Simulation summary

Sc2ZnSiO6 (I4/m, no. 87), under 4 GPa pressure
functional: PET-MAD-S 1.6 (machine-learned potential)
volume: 9.5 A^3/atom